{"formula": "ordered Hg0.4Zn0.6Te", "sg": "P-4m2, #115", "xc": "r2SCAN+rVV10", "formation energy per atom [eV atom⁻¹]": -0.37}
{"formula": "ScGa2N3", "sg": "Imm2", "xc": "r2SCAN", "formation energy per atom [eV atom⁻¹]": -1.13}
{"formula": "Bi2IrVTe6", "sg": "R3, #146", "xc": "r2SCAN+rVV10", "formation energy per atom [eV atom⁻¹]": -0.22}
{"formula": "Ru2SO6", "sg": "P1, #1", "xc": "r2SCAN+rVV10", "formation energy per atom [eV atom⁻¹]": -1.16}
{"formula": "Fr2SrCdAt6", "sg": "P21/c, #14", "xc": "r2SCAN+rVV10", "formation energy per atom [eV atom⁻¹]": -1.29}
{"formula": "KCo2S2", "sg": "I4/mmm, #139", "xc": "r2SCAN", "formation energy per atom [eV atom⁻¹]": -0.74}
{"formula": "GaVO3", "sg": "Pna21, #33", "xc": "r2SCAN+U", "formation energy per atom [eV atom⁻¹]": -2.34}
{"formula": "Y2MnRh4B4", "sg": "Fmmm, #69", "xc": "r2SCAN", "formation energy per atom [eV atom⁻¹]": -0.69}
{"formula": "LaMg3N3", "sg": "P63/mmc, #194", "xc": "r2SCAN+rVV10", "formation energy per atom [eV atom⁻¹]": -1.07}
{"formula": "SrCuIn5", "sg": "P4mm", "case": "no spin", "xc": "r2SCAN", "formation energy per atom [eV atom⁻¹]": -0.29}
{"formula": "Co3AsP", "sg": "Fd-3m, #227", "xc": "r2SCAN+rVV10", "formation energy per atom [eV atom⁻¹]": -0.15}
{"formula": "NaAgF2", "sg": "R-3m, #166", "xc": "r2SCAN", "formation energy per atom [eV atom⁻¹]": -2.05}
{"formula": "YNiTiS5", "sg": "P3, #143", "xc": "r2SCAN+rVV10", "formation energy per atom [eV atom⁻¹]": -1.41}
{"formula": "Zr2SnO5", "sg": "P21/c, #14", "xc": "r2SCAN+rVV10", "formation energy per atom [eV atom⁻¹]": -3.19}
{"formula": "Sr2YBiSe5", "sg": "Pnma", "xc": "r2SCAN", "formation energy per atom [eV atom⁻¹]": -1.74}
{"formula": "TbInSiO5", "sg": "C2/c, #15", "xc": "r2SCAN", "formation energy per atom [eV atom⁻¹]": -2.98}